1. ε-Hf3N2(0001) surface: the study of adsorption in HSE06 (starting from r²SCAN's structures) hybrid-DFT (HSE06) adsorption energy for *H -1.51 eV
2. erbium cobalt aluminum germanide Er2CoAl4Ge2 in I4/mmm: DFT (r2SCAN) density ρ 6.67 g cm⁻³, energy relative to competing phases -54 meV per atom, DOS(EF) 0.19 per eV per atom
3. rhombohedral cadmium metastannate: the study of doping limits (r²SCAN, against HSE06's band edges) p-type doping limit above the VBM 1.79 eV, n-type dopability limit below the conduction-band minimum (CBM) -1.46 eV
4. WCo23Rh24As24 in Pm: DFT (r2SCAN) bulk modulus K 198 GPa
5. Ag1 In3 Sb2 Te2 in P-4m2, As_i: a hydrogen-like model (on r²SCAN+rVV10's band mass) (remark: a hydrogen-like estimate) acceptor transition level relative to the valence band maximum 0.04 eV, energy separation between the deepest defect level and the nearest band edge 0.04 eV
6. hafnium zirconium nitride HfZr2N4 in Cmcm: hybrid DFT (HSE06) calculated Eg (direct) 0.97 eV, calculated band-gap energy (incl. SOC) 0.72 eV
7. copper silicide Cu2Si in P-62m: DFT (r2SCAN) E_form of the lowest-energy stoichiometric antisite pair 0.49 eV
8. nickel palladium silicide NiPdSi2 in Pmc21, (110)-oriented surface: the study of adsorption in HSE06+D4 (starting from r²SCAN's structures) E_ads of OH (HSE06+D4) -1.51 eV
9. strontium lead oxide Sr3PbO4 in Pmn21: DFT (r2SCAN) calculated electronic band gap 2.88 eV
10. pyrochlore lutetium titanate: the study of doping limits (r²SCAN, against HSE06's band edges) p-type doping limit above the VBM 1.61 eV
11. rock-salt zirconium nitride in Fm-3m: DFT (r2SCAN) formation energy from the elements -1.94 eV per atom [measured: formation enthalpy = -88 kcal/mol (rock-salt, 298 K)]
12. thulium indium telluride Tm2InTe in Cmcm, (010)-oriented surface: DFT (r2SCAN) surface energy γ 0.39 J/m2
13. Hf2AlN MAX phase, Ni_i: revTPSS binding energy of a single interstitial Ni atom 0.42 eV, relaxation volume of one Ni interstitial 5.4 Å3, change in total magnetization of the cell upon insertion of one Ni atom 0.00 μB
14. Sc-W compound ScW2 in Fd-3m: DFT (r2SCAN) G-modulus 69 GPa, Young's modulus 186 GPa
15. Er-Ni-In compound ErNi4In in F-43m, B_i: DFT (r2SCAN) (remark: 4f moments left out) binding energy of a single interstitial B atom -0.96 eV, relaxation volume of one B interstitial 15.4 Å3, change in total magnetization of the cell upon insertion of one B atom 0.00 μB
16. As1 Sc2 Te1 in R-3m: r²SCAN+rVV10 calculated electronic band gap 0.00 eV